First-principles data

## amorphous carbon-doped silicon oxide (SiCOH) with a methyl/Si molar ratio of one third (represented by Si$_{30}$C$_{10}$O$_{55}$H$_{30}$), reaction Si-O + NH3 → Si-NH2 + H-O of one molecule with one Si-O bond, attack on Si bonded to 4 O, cleaving one typical 1.62 Å bond to O that bridges 2 Si at 137°
PBE0-D3(BJ) on r²SCAN+rVV10 geometries results
remark: not checked against measurements; the glass is a bond-switching model
energy of the molecule beside the bond before it reacts (relative to the free gas and the empty glass): -0.26 eV

## porous organosilicate glass (SiCOH) with two methyl groups to three Si (modelled as Si27C18O45H54), reaction Si-CH3 + H2 → Si-H + CH4 of one molecule with one Si-CH3 bond, at one 1.84 Å bond picked as typical, with the attacked Si bonded to 3 O and 1 C, and the leaving C to 3 H and 1 Si at angles of 111°, 111° and 111° to the bond
r²SCAN on r²SCAN+rVV10 geometries results
remark: not checked against measurements; the glass is a bond-switching model
energy of the molecule beside the bond before it reacts (relative to the free gas and the empty glass): -0.01 eV

## a-SiCN:H (39 at.% H, Si$_{36}$N$_{22}$C$_{28}$H$_{54}$), reaction Si-C + H2 → Si-H + H-C of one molecule with one Si-C bond, one scissile bond (1.89 Å) chosen for a low-lying product state, attacked Si centre bound to 1 H, 1 N and 2 C, leaving-group C bound to 1 H and 3 Si at 90°, 110° and 146° to the scissile bond
PBE0-D3(BJ) on r²SCAN+rVV10 geometries results
remark: not checked against measurements; the glass is a bond-switching model
energy of the molecule beside the bond before it reacts (relative to the free gas and the empty glass): -0.13 eV

## amorphous GeS2, reaction S-S + HF → S-F + H-S of one molecule with one S-S bond, at one 2.05 Å bond picked as typical, with the attacked S bonded to 1 S and 1 Ge, and the leaving S to 2 S at an angle of 107° to the bond
PBE0-D3(BJ) on r²SCAN+rVV10 geometries results
remark: not checked against measurements; a learned potential made the glass
energy of the molecule beside the bond before it reacts (relative to the free gas and the empty glass): -0.29 eV

## OSG network (SiCOH) of composition Si$_{22}$C$_{22}$O$_{33}$H$_{66}$ with as many CH3 groups as silicon atoms, reaction Si-O + HCl → Si-Cl + H-O of one molecule with one Si-O bond, one bond chosen as representative, 1.63 Å long, coordination 3 O + 1 C at the attacked Si and 2 Si at the leaving O, angle at that O 145°
r²SCAN on r²SCAN+rVV10 geometries results
remark: not checked against measurements; the glass is a bond-switching model
energy of the molecule beside the bond before it reacts (relative to the free gas and the empty glass): -0.28 eV

## hydrogen-free a-SiOC containing 9 at.% carbon (Si$_{42}$C$_{10}$O$_{64}$ cell), reaction Si-C + HF → Si-F + H-C of one molecule with one Si-C bond, one typical bond, r(Si–C) = 1.89 Å, CN(attacked Si) = 3 O + 1 C, CN(leaving C) = 4 Si, θ at C = 107°, 114°, 117° relative to the bond
PBE0-D3(BJ) on r²SCAN+rVV10 geometries results
remark: not checked against measurements; the glass is a bond-switching model
energy of the molecule beside the bond before it reacts (relative to the free gas and the empty glass): -0.25 eV

## amorphous Hf$_2$Si$_2$O$_5$N$_2$ network, reaction Si-O + H2O → Si-OH + H-O of one molecule with one Si-O bond, one representative bond, r = 1.59 Å, attacked atom Si (neighbors O ×4), leaving atom O (neighbors Si ×1, Hf ×1, bond angle 129°)
r²SCAN on r²SCAN+rVV10 geometries results
remark: not checked against measurements; a learned potential made the glass; other bonds change too; the search is unsure in glasses with a metal
energy of the molecule beside the bond before it reacts (relative to the free gas and the empty glass): 0.85 eV

## amorphous SiOCN with 11 at.% H (Si$_{40}$O$_{40}$N$_{18}$C$_{10}$H$_{14}$ model), reaction Si-N + H2 → Si-H + H-N of one molecule with one Si-N bond, for one typical Si–N bond of length 1.71 Å, Si bound to 1 O and 3 N, departing N bound to 3 Si, Si–N–Si angles of 117° and 135° to this bond
r²SCAN+rVV10 results
remark: not checked against measurements; the glass is a bond-switching model
energy of the molecule beside the bond before it reacts (relative to the free gas and the empty glass): 1.49 eV

## amorphous Al$_3$O$_3$N network, reaction Al-N + H2O → Al-OH + H-N of one molecule with one Al-N bond, one site selected for low TS energy, d(Al–N) = 1.87 Å, attacked Al with 2 O and 2 N neighbors, leaving N with 4 Al, ∠Al–N–Al = 82°, 110°, 156° from the attacked bond
rev-vdW-DF2 on r²SCAN+rVV10 geometries results
remark: not checked against measurements; a learned potential made the glass; other bonds change too; the search is unsure in glasses with a metal
energy of the molecule beside the bond before it reacts (relative to the free gas and the empty glass): -0.04 eV

## amorphous Ta$_2$O$_5$ network, reaction Ta-O + NH3 → Ta-NH2 + H-O of one molecule with one Ta-O bond, attack on Ta bonded to 6 O, cleaving one typical 2.07 Å bond to O that links 3 Ta, at 106° and 106° to that bond
r²SCAN on r²SCAN+rVV10 geometries results
remark: not checked against measurements; a learned potential made the glass; other bonds change too; the search is unsure in glasses with a metal
energy of the molecule beside the bond before it reacts (relative to the free gas and the empty glass): 0.71 eV

## amorphous Si2N2O, reaction Si-N + HF → Si-F + H-N of one molecule with one Si-N bond, at one 1.75 Å bond picked for a low transition state, with the attacked Si bonded to 4 N, and the leaving N to 3 Si at angles of 115° and 154° to the bond
r²SCAN+rVV10 results
remark: not checked against measurements; a learned potential made the glass
energy of the molecule beside the bond before it reacts (relative to the free gas and the empty glass): -0.43 eV

## amorphous AlN network, reaction Al-N + H2 → Al-H + H-N of one molecule with one Al-N bond, for a single typical 1.97 Å bond, target Al 4-fold coordinated by N, leaving N 4-fold by Al at 89°, 107° and 112° to the bond
r²SCAN+rVV10 results
remark: not checked against measurements; a learned potential made the glass; the search is unsure in glasses with a metal
energy of the molecule beside the bond before it reacts (relative to the free gas and the empty glass): 1.28 eV

## amorphous SiBCN with 8 at.% H (Si$_{28}$B$_{24}$N$_{54}$C$_8$H$_{10}$ model), reaction Si-C + H2O → Si-OH + H-C of one molecule with one Si-C bond, one typical bond, r(Si–C) = 2.01 Å, CN(attacked Si) = 2 N + 2 C, CN(leaving C) = 4 Si, θ at C = 91°, 115°, 117° relative to the bond
r²SCAN on r²SCAN+rVV10 geometries results
remark: not checked against measurements; the glass is a bond-switching model; this glass's gap and easiest reactions may be those of defects
energy of the molecule beside the bond before it reacts (relative to the free gas and the empty glass): 4.04 eV

## amorphous TiO2, reaction Ti-O + H2O → Ti-OH + H-O of one molecule with one Ti-O bond, at one 1.82 Å bond picked for a low product, with the attacked Ti bonded to 5 O, and the leaving O to 2 Ti at an angle of 146° to the bond
rev-vdW-DF2 on r²SCAN+rVV10 geometries results
remark: not checked against measurements; a learned potential made the glass; other bonds change too; the search is unsure in glasses with a metal
energy of the molecule beside the bond before it reacts (relative to the free gas and the empty glass): 0.50 eV

## hydrogenated a-SiC containing 42 atom % H (Si$_{40}$C$_{44}$H$_{60}$ supercell), reaction Si-H + HF → Si-F + H2 of one molecule with one Si-H bond, cleavage of one 1.5 Å bond chosen for a low-lying product, between an attacked Si bonded to 1 H and 3 C and a leaving H bonded to 1 Si
rev-vdW-DF2 on r²SCAN+rVV10 geometries results
remark: not checked against measurements; the glass is a bond-switching model
energy of the molecule beside the bond before it reacts (relative to the free gas and the empty glass): -0.38 eV

## amorphous SiOₓ with x = 1.75 (modelled as Si40O70), reaction Si-O + HF → Si-F + H-O of one molecule with one Si-O bond, at one 1.62 Å bond picked as typical, with the attacked Si bonded to 4 O, and the leaving O to 2 Si at an angle of 135° to the bond
rev-vdW-DF2 on r²SCAN+rVV10 geometries results
remark: not checked against measurements; the glass is a bond-switching model
energy of the molecule beside the bond before it reacts (relative to the free gas and the empty glass): -0.40 eV